Computed values

We ran revPBE on a thin (110)-oriented layer of AlSb (about 8 Å thick, with Bi for the outermost Sb) and found that its density of states within about 0.2 eV of the Fermi energy is 0.348 states/eV per atom.